Computed values

Task: estimate the r2SCAN+rVV10 with PBEsol's Born charges and ε∞ result for La/N co-doped SrTiO3 perovskite (1 La replacing Sr and 1 N replacing O per 8 f.u.) (lowest arrangement found, stress-free, space group P1, pseudocubic axes a ≤ b ≤ c, single domain at 0 K and fixed strain) (remark: this method missed its lab check; functionals disagree on whether it's polar; seems to include a switch that may be irreversible; the cell is polar, so this may be a frozen ferroelectric's response; omits the quantum motion that keeps real SrTiO3 non-polar).
Answer: differential permittivity along c averaged over fields from −1 to +1 MV/cm 253, ΔP_c at 1 MV/cm (E ∥ c, stiffer sense) 13.75 μC/cm², volumetric energy density stored at a c-axis bias of 1 MV/cm of the stiffer polarity 5.47 J/cm³, P(1 MV/cm) − P(0) along c in the softer sense 30.80 μC/cm² and stored energy density at 1 MV/cm along c (softer field polarity) 6.11 J/cm³

Task: estimate the r2SCAN+rVV10 with PBEsol's Born charges and ε∞ result for anatase-phase TiO2 in which 2 Y and 1 Mo replace Ti atoms in a cell of 8 formula units (lowest arrangement found, stress-free, space group P1, the ideal anatase cell's axes a ≤ b, single domain at 0 K and fixed strain) (remark: this method missed its lab check; the anatase cell is partly reconstructed; seems to include a switch that may be irreversible; the cell is polar, so this may be a frozen ferroelectric's response).
Answer: dielectric constant along b between fields of ±1 MV/cm 86.7, change in b-axis polarization from 0 to 1 MV/cm, for the stiffer sign of the field 3.50 μC/cm², energy storage density at 1 MV/cm along b, in the stiffer direction 1.67 J/cm³, induced polarization ΔP at E = 1 MV/cm in the more polarizable sense of b 11.69 μC/cm² and dielectric energy density at 1 MV/cm applied in the more easily polarised sense of the b axis 2.95 J/cm³